{"formula": "low-density amorphous InGaZnO₄ (4.75 g/cm³)", "case": "In atom (neighbours O at 2.07, 2.07, 2.10, 2.13 and 2.30 Å; nearest metal Zn at 2.82 Å; 2.6 Å from the defect) at an O vacancy holding one H (charge 0; as H on metal; the missing O was bonded to 2 In, 1 Ga and 1 Zn; nearest metals Zn at 2.0 Å, Ga at 2.2 Å, In at 2.6 Å, In at 2.9 Å and Ga at 3.2 Å)", "xc": "DFT-r2SCAN", "remark": "a learned potential made the glass; this form is never the stable one in HSE06", "net s spin on the atom (in its PAW sphere) [electrons]": 0.011, "net p spin on the atom (in its PAW sphere) [electrons]": 0.006, "net d spin on the atom (in its PAW sphere) [electrons]": 0.000}
{"formula": "SiMe3Cl adsorbed on fluorinated α-Al2O3(0001), with 15.3 bridging F per nm²", "case": "undissociated, 0.73 molecules/nm²", "xc": "r2SCAN+rVV10", "deformation energy of the surface [eV]": 0.01, "deformation energy of the adsorbate [eV]": 0.00, "interaction energy of the deformed adsorbate and surface [eV]": -0.33, "nonlocal dispersion term of the adsorption energy [eV]": -0.25}
{"formula": "dissociation of adsorbed SiF₂N(CH₃)₂ into adsorbed N(CH₃)₂ and SiF₂ on the Si-terminated NiSi₂(111) surface", "xc": "harmonic transition-state theory on rev-vdW-DF2", "remark": "this method missed its lab check on barriers", "log10 of the forward rate constant in s⁻¹ (200 °C)": 7.2, "log10 of the forward rate constant in s⁻¹ (300 °C)": 8.3, "log10 of the forward rate constant in s⁻¹ (400 °C)": 9.0, "log10 of the backward rate constant in s⁻¹ (300 °C, per site at unit coverages)": 9.4}
{"formula": "oxygen vacancy near the interface between Al₂O₃ and Ga-terminated GaAs(001)", "case": "0.1 Å into the amorphous Al2O3 from interface 1, the upper cation-terminated (001) face of GaAs against Al2O3, total charge 0, reaction: the O vacancy + H2 → 2 H on its cations", "xc": "HISS + transition-state theory with a kT/h prefactor", "remark": "one path at one site in one model; not checked against measurements", "log10 of the zero-point-corrected forward rate per second (at 125 °C)": 10.5, "log10 of the zero-point-corrected forward rate per second (at 400 °C)": 11.7, "log10 of the zero-point-corrected reverse rate per second (at 125 °C)": -7.1, "log10 of the zero-point-corrected reverse rate per second (at 400 °C)": 1.3}
{"formula": "clean Pt(111) surface", "case": "one impact of a neutral 14.3 eV Xe atom, target at 0 K, bombarded at 45° to the normal, line of incidence 1.63 and 1.95 Å from two Pt atoms in the top surface plane", "xc": "r2SCAN molecular dynamics", "remark": "one trajectory, not a mean", "kinetic energy of the atoms that stay (at the run's end, after 315 fs) [eV]": 2.54, "gain in potential energy (at the run's end, after 315 fs) [eV]": 2.55, "energy carried off by the damping that stands for the surrounding solid (at the run's end, after 315 fs) [eV]": 2.75}
{"formula": "gas-phase dissociative electron attachment e⁻ + In(tBu)3 → In(tBu)2⁻ + tBu", "xc": "B2GP-PLYP-D3(BJ)//ωB97X-D3(BJ)", "remark": "not checked against measurements", "thermochemical threshold energy at 0 K [eV]": 0.68}
{"formula": "free pair of neutral beryllium and xenon atoms", "case": "most stable electronic state found, E = 0 for the dissociated atoms", "xc": "scalar-relativistic MP2", "remark": "not checked against measurements", "interaction energy (0.125 Å apart) [eV]": 9845.5, "interaction energy (0.15 Å apart) [eV]": 7196.6, "interaction energy (0.2 Å apart) [eV]": 4243.2, "interaction energy (0.25 Å apart) [eV]": 2671.3, "interaction energy (0.3 Å apart) [eV]": 1769.4, "interaction energy (0.35 Å apart) [eV]": 1232.4}
{"formula": "reaction cyclo[CCHCHCHCH]* → cyclo[CCHCCHCH]* + H* on N-terminated ε-TaN(10-11)", "xc": "RPBE//rev-vdW-DF2", "activation barrier from the adsorbed reactant [eV]": 1.89}
{"formula": "Y₂Ir₃Si₅", "sg": "Ibam, No. 72", "case": "geometry optimized at the r²SCAN level, axis convention c < a < b", "xc": "DFT-PBEsol", "ballistic conductance per area (across the (001) plane) [×10¹⁵ S/m²]": 0.300, "ballistic conductance per area (across the (100) plane) [×10¹⁵ S/m²]": 0.220, "ballistic conductance per area (across the (010) plane) [×10¹⁵ S/m²]": 0.237, "ballistic conductance per area (across the (110) plane) [×10¹⁵ S/m²]": 0.240, "ballistic conductance per area (across the (101) plane) [×10¹⁵ S/m²]": 0.285, "ballistic conductance per area (across the (011) plane) [×10¹⁵ S/m²]": 0.290}
{"formula": "YF3(010)", "case": "reaction Y* + 3 F* + CH4(g) → Y vacancy + YF2(CH3)(g) + HF(g) at a top Y atom (originally bonded to 8 F), 1.66 nm² cell", "xc": "ωB97M-V//r2SCAN+rVV10", "remark": "r2SCAN+rVV10 missed its lab check on which materials etch", "overall reaction energy per atom removed [eV]": 9.35}
{"formula": "wz-AlN:Mg,Si with 16.7% Mg and 16.7% Si as percentages of all cation sites", "case": "(0001) film, +1% epitaxial strain, one Al₃₂Mg₈Si₈N₄₈ SQS supercell, single-domain state", "xc": "DFT-r2SCAN", "remark": "the same calculation in r2SCAN+rVV10 missed its lab check", "piezoelectric constant d33,f of a clamped film (along its normal) [pm/V]": 4.95}
{"formula": "HfZrO₄", "sg": "Pc, No. 7", "case": "(V_Zr + F_O) complex, chemically ordered alloy, most stable configuration at every charge state", "xc": "DD-r2SCAN", "remark": "its two charges lie on unlike sites or axes; not checked against measurements", "transition level above valence band (-1/-3) [eV]": 1.99, "pressure coefficient of the transition level's height above the valence band (-1/-3) [meV/GPa]": 7, "pressure coefficient of the transition level's depth below the conduction band (-1/-3) [meV/GPa]": 6}